First-principles data

Task: estimate the r2SCAN+rVV10 result for CsAgCuVTe4 (Ama2).
Answer: formation energy -0.5 eV/atom

Q: What does r2SCAN meta-GGA give for La4Al3 (I4/mmm)?
A: The formation energy is -0.3 eV/atom.

Task: estimate the r2SCAN+rVV10 result for the yttrium bismuth telluride Y2BiTe (P63/mmc).
Answer: formation energy -1.4 eV/atom

Q: What does r2SCAN meta-GGA give for Zr4Ni4GaGe2As (R3m)?
A: The formation energy is -0.8 eV/atom.

Task: estimate the r2SCAN meta-GGA result for Ge2SiN4 (P21/m).
Answer: formation energy -0.5 eV/atom

Q: What does r2SCAN meta-GGA give for ScRh(BO3)2 (R-3)?
A: The formation energy is -2.5 eV/atom.

Task: estimate the r2SCAN meta-GGA result for BaMg2Cd4 (I4/mmm).
Answer: formation energy -0.3 eV/atom

Task: estimate the r2SCAN meta-GGA result for the potassium sodium phosphide K2NaP (R3m).
Answer: formation energy -0.4 eV/atom

Task: estimate the r2SCAN meta-GGA result for the cesium lithium copper selenide Cs2LiCu5Se6 (P42/nnm).
Answer: formation energy -0.7 eV/atom

Q: What does r2SCAN meta-GGA give for Be3SiO5 (P21)?
A: The formation energy is -2.9 eV/atom.

Task: estimate the r2SCAN meta-GGA result for Zr6CBr12 (R-3).
Answer: formation energy -1.5 eV/atom

Task: estimate the r2SCAN+U result for the magnesium nickel oxide Mg2Ni3O8 (C2/m).
Answer: formation energy -1.5 eV/atom

Task: estimate the r2SCAN meta-GGA result for LiAlSi7As2 (P63mc).
Answer: formation energy -0.2 eV/atom

Q: What does r2SCAN+U give for the lithium cobalt gallium oxide LiCo4GaO8 (R-3m)?
A: The formation energy is -1.5 eV/atom.

Task: estimate the r2SCAN meta-GGA result for the scandium titanium oxide Sc2Ti5O13 (C2/c).
Answer: formation energy -3.4 eV/atom

Task: estimate the r2SCAN meta-GGA result for the yttrium tantalum boride YTaB4 (P6/mmm).
Answer: formation energy -0.8 eV/atom